DFT results

* Sn3InNi4Y2 (P-4m2): r2SCAN meta-GGA states at the Fermi level 0.60 per eV per atom
* Ga2Zr3 (P4/mbm): r2SCAN meta-GGA states at the Fermi level 0.66 per eV per atom